hydrogen interstitial (H_i) in low-density amorphous InGaZnO4, density 5.53 g/cc, site average by HISS + transition-state theory with r²SCAN prefactors (remark: a learned potential made the glass; not checked against measurements; leaves out hops that are too fast for the theory, which lowers the mean) -> log10 of the lowest-barrier hop's rate per second (charge +1, the proton moves to another O, at 400 °C) 7.5